DFT results

| Compound | Space group | System | Theory | DOS near EF (about ±0.4 eV) [states/eV per atom] |
|---|---|---|---|---|
| Ta2VW3 | P4/mmm, #123 | - | HSE06 | 0.675 |
| Ba3LaO4 | C2/m, #12 | neutral missing O atom (v_O) (next to 5 Ba and 1 La), 32-atom simulation cell | HSE06 | 0.256 |
| Ra2ScWO6 | Fm-3m, #225 | neutral missing Ra atom (v_Ra), 40-atom simulation cell | r²SCAN+SOC | 0.225 |
| ScRhGa5 | P4/mmm | Pd substituting for Rh, 1 in 4 | r2SCAN | 0.278 |